- B1 F7 S1 [Cmc2_1, no. 36]: r2SCAN+rVV10 shear modulus μ 4 GPa, modulus of elasticity 11 GPa
- Pd1 Se1 Sn1 [Pca2_1, no. 29]: r²SCAN shear modulus μ 45 GPa, modulus of elasticity 116 GPa
- In6 La1 Sn6 Te18 Tl3 [R32, no. 155]: r2SCAN+rVV10 shear modulus μ 6 GPa, modulus of elasticity 16 GPa
- Al1 Zn1 [P6_3/mmc, no. 194]: r²SCAN shear modulus μ 36 GPa, modulus of elasticity 95 GPa
- Co1 Rh1 Sc2 Te2 [P-4m2, no. 115]: r²SCAN shear modulus μ 62 GPa, modulus of elasticity 158 GPa
- Al1 Ge2 La1 O9 Sr2 [Cmcm, no. 63]: r²SCAN shear modulus μ 45 GPa, modulus of elasticity 115 GPa
- AgBiSe2 [Fd-3m]: r2SCAN+rVV10 shear modulus μ 22 GPa, modulus of elasticity 59 GPa
- Ag1 Ca1 Li1 Pd1 Sb2 [R3m, no. 160]: r2SCAN+rVV10 shear modulus μ 16 GPa, modulus of elasticity 45 GPa